Computed values

Q: What does r2SCAN+rVV10 give for Ba6N3I2Cl (P-3m1)?
A: The hole effective mass in the ab plane is 1.8 m_e and the hole mass parallel to the c-axis is 4.4 m_e.

Q: What does r2SCAN give for Ba3Sc2WO9 (P-3m1)?
A: The hole effective mass in the ab plane is 1.8 m_e and the hole mass parallel to the c-axis is 5.4 m_e.

Q: What does r2SCAN+rVV10 give for C8H17BrN2 (P21)?
A: The mh* along b is 4.6 m_e, the mh* at 4° from [101] is 5.6 m_e and the mh* at 4° from [10−1] is 28 m_e.

Task: estimate the r2SCAN+rVV10 result for C6H6N2O4S (P21).
Answer: effective mass of holes at 7° to the bc-plane normal 4.8 m_e, mh* along b 9.8 m_e and hole effective mass at 7 degrees from the crystallographic c direction 23 m_e

Q: What does r2SCAN+rVV10 give for GdBiBr6 (C2)?
A: The effective mass of holes at 2° to the bc-plane normal is 1.4 m_e, the hole effective mass at 2 degrees from the crystallographic c direction is 2.5 m_e and the mh* along b is 3.1 m_e.

Task: estimate the r2SCAN+rVV10 result for SnF4 (Ccce).
Answer: hole effective mass along a 2.9 m_e, hole mass parallel to the c-axis 6.2 m_e and mh* along b 44 m_e

Task: estimate the r2SCAN+U result for Mn(VO)2(PO4)2 (P21/c).
Answer: hole effective mass at 24° from the a axis 12 m_e and mh* along b 33 m_e

Task: estimate the r2SCAN result for Sr2Pb2YCu3O8 (Pmna).
Answer: hole mass parallel to the c-axis 0.34 m_e and hole effective mass along a 0.50 m_e

Q: What does r2SCAN give for CsVO2(SeO3) (P21)?
A: The mh* along b is 15 m_e, the hole effective mass at 19° from the c* axis is 23 m_e and the hole effective mass at 19° from the a axis is 30 m_e.

Task: estimate the r2SCAN result for α-PrB3O6.
Answer: hole effective mass along a* 1.2 m_e, hole mass parallel to the c-axis 5.0 m_e and mh* along b 6.4 m_e

Q: What does r2SCAN+U give for Co3OF5 (P21)?
A: The mh* along b is 13 m_e.

Task: estimate the r2SCAN result for Cu3(PO4)2·H2O (C2/c).
Answer: hole effective mass along a 3.5 m_e and mh* along b 24 m_e

Task: estimate the r2SCAN result for Cs2B2S3O13 (P21/c).
Answer: hole mass parallel to the c-axis 6.5 m_e

Q: What does r2SCAN give for CaY2F8 (P4/mmm)?
A: The hole effective mass in the ab plane is 2.5 m_e and the hole mass parallel to the c-axis is 6.8 m_e.

Task: estimate the r2SCAN result for K3IrO4 (I4/mmm).
Answer: hole effective mass in the ab plane 12 m_e and hole mass parallel to the c-axis 4.4 m_e

Task: estimate the r2SCAN result for PbSn(PO4)2 (P21/c).
Answer: hole effective mass at 3 degrees from the crystallographic c direction 1.9 m_e, mh* along b 8.3 m_e and effective mass of holes at 3° to the bc-plane normal 16 m_e